Within HSE06 ΔSCF on r²SCAN geometries, a defect pair of a substitutional aluminum impurity at the tin site and a substitutional niobium impurity at the tin site in rutile tin(IV) oxide (charge 0, atom: O with 1 Nb at 1.93 Å, 1 Al at 2.09 Å and 1 Sn at 2.11 Å, 1.9 Å from the defect) (remark: such values missed their lab check) is found to have a core-level O 1s binding-energy shift (relative to the perfect crystal) of 0.03 eV.
Within harmonic transition-state theory on RPBE//rev-vdW-DF2, *C₂H₅ → *C₂H₄ + *H on Al₃Ti(110) (Al-terminated) is found to have a log10 of the forward rate constant in s⁻¹ (200 °C) of -1.6, a log10 of the forward rate constant in s⁻¹ (300 °C) of 0.9, a log10 of the forward rate constant in s⁻¹ (400 °C) of 2.7 and a log10 of the backward rate constant in s⁻¹ (300 °C, per site at unit coverages) of 9.2.
Within r²SCAN-D4//ωB97X-D3(BJ), the gas-phase reaction e + AlCl₂(NH₂) → NH₂⁺ + AlCl₂ + 2e (remark: not checked against measurements) is found to have a thermochemical threshold energy at 0 K of 15.41 eV.
Within ωB97M-V//ωB97X-D3(BJ), the gas-phase dissociation RuCpMe(CO)2⁻ → RuCp(CO)2 + CH3⁻ (remark: not checked against measurements) is found to have a dissociation energy at 0 K of 2.35 eV.